DFT results

Formula, Symmetry, System, Theory, Remark, Result
trigonal Pt2Al3, "P-3m1, No. 164", N in an interstitial position (N_{i}), RPBE, not checked against measurements, "formation energy relative to the most stable N site in the extreme Pt-rich limit, where a native defect has zero formation energy 0.00 eV; formation energy relative to the most stable N site in the extreme Al-rich limit, where a native defect has zero formation energy 1.88 eV; relative formation energy of N (most stable site = 0) at chemical potentials midway between the two limits 0.71 eV"
amorphous SiBCN with 8% H (modelled as Si28B24N54C8H10), -, "one CH4 molecule, at one cell's bottleneck, in a ring of 4 Si, 3 B and 7 N atoms, centred 1.54 Å from the nearest atom of the undisturbed glass, closest contact H to B 1.56 Å", r²SCAN+rVV10, "not checked against measurements; the glass is a bond-switching model; for the intact gas, which may also react with the glass", "permeation activation energy EP (maximum along the most favorable pathway through the glass, measured from the free gas) 4.86 eV; ΔE_ZPE for the barrier to permeation 0.21 eV"
ZnMe2 adsorbed on α-cristobalite SiO2(101) with 4.9 single silanols per nm², -, "coverage 0.61 × 10¹⁴ cm⁻², molecular state", HSE06-D3//r²SCAN+rVV10, the same calculation in r2SCAN+rVV10 missed its lab check, Ead (negative values indicate attraction to the surface) -0.55 eV
amorphous InGaZnO4, -, "Ga atom (bonded to 4 O; 3.99 Å from the defect) at interstitial H (charge -1; as H on metal; nearest metals In at 1.7 Å, Ga at 1.9 Å, Ga at 2.9 Å, In at 3.4 Å and In at 3.5 Å)", HSE06 on r²SCAN geometries, such values missed their lab check; a learned potential made the glass; usually not the lowest form at this charge, C_Q(⁷¹Ga) 9.7 MHz
the gas-phase dissociative ionization e⁻ + Ta(vinyl)Cl4 → TaCl4 + C2H3⁺ + 2 e⁻, -, -, ωB97M-V//ωB97X-D3(BJ), not checked against measurements, reaction threshold energy from thermochemistry at 0 K 11.10 eV
bare Ru(0001) surface, -, "bis(ethylcyclopentadienyl)ruthenium adsorbed on a full inhibitor layer of chlorotrimethylsilane (bound by SiMe3Cl → SiC3H8Cl* + ½ H2; 1.9 per nm²), 1.57 nm² slab cell, gas phase at 10 Pa", transition-state theory on optB88-vdW//r²SCAN+rVV10, not checked against measurements; with estimated vibrations, "base-10 logarithm of the equilibrium fractional coverage of the intact adsorbate at 250 °C, without reactions -1.1"
homogeneous gas reaction SiH2I2 + H → SiH2I + HI (abstraction by H), -, -, PW6B95-D3(BJ)//ωB97X-D3(BJ), -, ΔH of reaction at 298 K 4.6 kJ/mol
"ZnO(10-10) (wurtzite, P6_3mc, bare surface)", -, "ligand transfer O* + COF2 → O-COF* + F*, which hands F to a top Zn atom (originally bonded to 3 O), in-plane supercell area: 1.34 nm2", transition-state theory on rev-vdW-DF2//r²SCAN+rVV10, not checked against measurements, "lg(k/s⁻¹) at 150 °C, reactant already adsorbed 10.8; lg(k/s⁻¹) at 250 °C, reactant already adsorbed 11.1; lg(k/s⁻¹) at 350 °C, reactant already adsorbed 11.3"